Simulation summary

DFT (r2SCAN) predicts that an O atom (bonded to 2 In, 1 Ga and 1 Zn; 3.41 Å from the defect) at interstitial H (charge -1; as a hydroxyl; nearest metals Zn at 2.2 Å, Ga at 2.2 Å, In at 2.7 Å, Zn at 2.8 Å and Ga at 3.1 Å) in amorphous In-Ga-Zn oxide (In:Ga:Zn = 1:2:1) (remark: not checked against measurements; a learned potential made the glass; metals trap two of the electrons, and in HSE06 such forms are almost never as stable as charge +1; without the cell's charged background, about 0.2 eV higher per unit of positive charge; with the core hole its sign may differ) has an initial-state contribution to the O 1s binding energy shift from the average over O atoms in the defect-free film of 0.12 eV and a ΔEB(O 1s, initial state) with respect to the same site in the defect-free cell of -0.07 eV.
DFT (r2SCAN) predicts that an O atom (bonded to 1 In and 2 Ga; 3.62 Å from the defect) at an O vacancy with one H 3.3 Å away (charge -1; as H on metal; the missing O was bonded to 1 In and 2 Ga; the metals nearest to the vacant site are In at 1.5 Å, Ga at 1.7 Å, Ga at 2.7 Å, Ga at 3.5 Å and In at 3.7 Å) in amorphous In-Ga mixed oxide with a molar In-to-Ga ratio of 1:1 (remark: not checked against measurements; a learned potential made the glass; metals trap two of the electrons, and in HSE06 such forms are almost never as stable as charge +1; without the cell's charged background, about 0.2 eV higher per unit of positive charge; with the core hole its sign may differ) has an initial-state contribution to the O 1s binding energy shift from the average over O atoms in the defect-free film of 0.31 eV and a ΔEB(O 1s, initial state) with respect to the same site in the defect-free cell of -0.11 eV.
DFT (r2SCAN) predicts that an O atom (bonded to 3 Ga; 2.92 Å from the defect) at an O vacancy holding one H (charge -1; as H on metal; the missing O was bonded to 3 Ga; nearest metals Ga at 1.5 Å, Ga at 1.8 Å, Ga at 2.2 Å, Ga at 3.3 Å and Ga at 3.4 Å) in glassy Ga2O3 (remark: not checked against measurements; a learned potential made the glass; metals trap two of the electrons; without the cell's charged background, about 0.2 eV higher per unit of positive charge; with the core hole its sign may differ) has an initial-state contribution to the O 1s binding energy shift from the average over O atoms in the defect-free film of 0.07 eV and a ΔEB(O 1s, initial state) with respect to the same site in the defect-free cell of -0.27 eV.
DFT (r2SCAN) predicts that an O atom (bonded to 2 Ga and 1 Zn; 2.94 Å from the defect) at interstitial H (charge +1; as a hydroxyl; nearest metals Ga at 2.4 Å, Zn at 2.6 Å, Zn at 2.6 Å, Ga at 2.8 Å and Zn at 3.1 Å) in amorphous In-Ga-Zn-O (In:Ga:Zn = 1:3:6) (remark: not checked against measurements; a learned potential made the glass; without the cell's charged background, about 0.2 eV higher per unit of positive charge; with the core hole its sign may differ) has an initial-state contribution to the O 1s binding energy shift from the average over O atoms in the defect-free film of 0.02 eV and a ΔEB(O 1s, initial state) with respect to the same site in the defect-free cell of 0.16 eV.
DFT (r2SCAN) predicts that an O atom (bonded to 1 In, 1 Ga and 1 Zn; 2.95 Å from the defect) at interstitial H (charge -1; as H on metal; nearest metals Zn at 1.7 Å, Zn at 1.7 Å, Ga at 2.6 Å, Ga at 3.0 Å and Zn at 3.6 Å) in amorphous In-Ga-Zn-O (In:Ga:Zn = 1:3:2) (remark: not checked against measurements; a learned potential made the glass; usually not the lowest form at this charge; without the cell's charged background, about 0.2 eV higher per unit of positive charge; with the core hole its sign may differ) has an initial-state contribution to the O 1s binding energy shift from the average over O atoms in the defect-free film of -0.46 eV and a ΔEB(O 1s, initial state) with respect to the same site in the defect-free cell of 0.06 eV.
DFT (r2SCAN) gives an O atom (bonded to 4 In; 2.78 Å from the defect) at an O vacancy (charge 0; the missing O was bonded to 3 In and 1 Zn; nearest metals In at 1.6 Å, In at 2.1 Å, In at 2.4 Å, Zn at 2.7 Å and In at 3.7 Å) in amorphous In-Zn mixed oxide with a molar In-to-Zn ratio of 2:1 (remark: not checked against measurements; a learned potential made the glass; it may ionize in a larger cell; with the core hole its sign may differ) an initial-state contribution to the O 1s binding energy shift from the average over O atoms in the defect-free film of 0.44 eV and a ΔEB(O 1s, initial state) with respect to the same site in the defect-free cell of -0.21 eV.
DFT (r2SCAN) gives an O atom (bonded to 3 In; 2.60 Å from the defect) at interstitial H (charge -1; as a hydroxyl; nearest metals Ga at 2.3 Å, Zn at 2.5 Å, Zn at 2.8 Å, Ga at 2.9 Å and In at 2.9 Å) in amorphous In-Ga-Zn-O (In:Ga:Zn = 2:3:1) (remark: not checked against measurements; a learned potential made the glass; it may ionize in a larger cell; metals trap two of the electrons, and in HSE06 such forms are almost never as stable as charge +1; without the cell's charged background, about 0.2 eV higher per unit of positive charge; with the core hole its sign may differ) an initial-state contribution to the O 1s binding energy shift from the average over O atoms in the defect-free film of -0.77 eV and a ΔEB(O 1s, initial state) with respect to the same site in the defect-free cell of -0.05 eV.
DFT (r2SCAN) predicts that an O atom (bonded to 4 Zn; to 1 In and 2 Zn without the defect; 2.80 Å from the defect) at interstitial H (charge -1; as a hydroxyl; nearest metals Zn at 2.2 Å, Zn at 2.4 Å, Zn at 2.5 Å, In at 2.7 Å and In at 2.7 Å) in amorphous In-Zn oxide (In:Zn = 1:2) (remark: not checked against measurements; a learned potential made the glass; metals trap two of the electrons, and in HSE06 such forms are almost never as stable as charge +1; includes a lasting rearrangement of the glass; without the cell's charged background, about 0.2 eV higher per unit of positive charge; with the core hole its sign may differ) has an initial-state contribution to the O 1s binding energy shift from the average over O atoms in the defect-free film of 0.12 eV and a ΔEB(O 1s, initial state) with respect to the same site in the defect-free cell of 0.62 eV.